* InNi₅Ca [R3̄m]: r2SCAN bulk modulus 128 GPa
* SnNiNb₂ [P4/mmm]: r2SCAN spectral reflectance R(λ) at 450 nm 46 %, spectral reflectance R(λ) at 550 nm 49 %, spectral reflectance R(λ) at 633 nm 53 %, spectral reflectance R(λ) at 650 nm 55 %
* Ti5TaIr6 [Immm]: r2SCAN mean Ti Bader volume 8.8 Å³, mean Ta Bader volume 13.9 Å³, mean Ir Bader volume 20.3 Å³
* CaYAgSe3 [P21/m]: r2SCAN+rVV10 linear pressure coefficient of E_g -39.0 meV/GPa, theoretical band gap volume deformation potential 2.02 eV, theoretical logarithmic volume derivative of the minimum direct bandgap 1.66 eV, bulk modulus 51.9 GPa
* Sn₄Cu₄Tb₃ [Immm]: r2SCAN enthalpy of formation -0.58 eV atom⁻¹
* La2SnGe [P21/m]: r2SCAN (remark: metallic, and in good metals electrons carry most of the heat) B/G ratio 1.68, P-wave velocity V_P 4.16 km s⁻¹, shear wave velocity 2.40 km s⁻¹, mean sound speed 2.66 km s⁻¹, Debye temp. 256 K, minimum lattice contribution to the thermal conductivity 0.52 W m⁻¹ K⁻¹
* Ca3Mg2In [Cmmm]: r2SCAN shear modulus G 18.5 GPa, tensile modulus 46.0 GPa, Poisson's ratio (μ) 0.24, volumetric mass density 2.62 g cm⁻³, bulk modulus 29.9 GPa, A_U 3.4
* GaNiCa₄ [C2/c]: r2SCAN volumetric mass density 2.75 g cm⁻³
* Np₂ErBa₃O₉ [Cm]: r2SCAN hole effective mass along a 26 m0, b-axis hole mass m_h,b 27 m0
* Y2CBi [P63/mmc]: r2SCAN plasma frequency ω_p 4.09 eV, root-mean-square Fermi velocity 7.32 ×10⁵ m/s, ρλ 25.3 ×10⁻¹⁶ Ω m², plasma frequency along the direction where it is lowest 1.02 eV, highest plasma frequency ω_p in any direction 4.96 eV, figure of merit ρλ along the optimal transport axis 17.5 ×10⁻¹⁶ Ω m²
* Li₂Ba₂Pb₇P₁₂O₄₀ [P1̄]: r2SCAN Ba 5p PDOS per atom integrated over occupied states 6.0, normalized first moment of the occupied Ba 5p projected density of states about the VBM -10.09 eV, Pb 6s PDOS per atom integrated over occupied states 1.9, normalized first moment of the occupied Pb 6s projected density of states about the VBM -4.83 eV, Pb 6p PDOS per atom integrated over occupied states 0.8, normalized first moment of the occupied Pb 6p projected density of states about the VBM -3.54 eV
* lithium sulfocyanate [Pnma]: r2SCAN B/G ratio 1.78, P-wave velocity V_P 4.71 km s⁻¹, shear wave velocity 2.67 km s⁻¹, mean sound speed 2.97 km s⁻¹, Debye temp. 358 K, minimum lattice contribution to the thermal conductivity 0.92 W m⁻¹ K⁻¹
* Ga₃Pu₅ [I4/mcm]: r2SCAN DOS(E_F) 1.11 per eV per atom
* IrSrF₆ [P1̄]: r2SCAN magnetisation μ_0M 0.11 T
* InHg₂AgS₄ [Cm]: r2SCAN+rVV10 spectral reflectance R(λ) at 450 nm 25 %, spectral reflectance R(λ) at 550 nm 24 %, spectral reflectance R(λ) at 633 nm 23 %, spectral reflectance R(λ) at 650 nm 23 %
* AgTe [C2/m]: r2SCAN+rVV10 shear modulus G 14.8 GPa, tensile modulus 39.4 GPa, Poisson's ratio (μ) 0.33, volumetric mass density 7.69 g cm⁻³, bulk modulus 36.0 GPa, A_U 4.0 [experiment: AgTe (empressite, Pnma): density = 7.51 g/cm³ (298 K)]